DFT results

GGA-PBEsol gives the (100) surface plane of NiFe (C2/m, No. 12) (8.1 Å slab) a mean distance to the nearest neighbour of 2.431 Å, a distance between the film's outermost nuclei of 6.021 Å and a shortest distance between two atoms of 2.422 Å. HSE06@PBE gives CdPbO2 (P2_1/m, No. 11) a calculated smallest direct gap of 1.809 eV. GGA-PBEsol predicts that the (100) surface plane of CsAuO (Cmcm, No. 63) (5.8 Å slab) has an electron affinity of 1.25 eV. LDA gives Al4As3PO16 (I-4) a calculated band gap of 4.44 eV.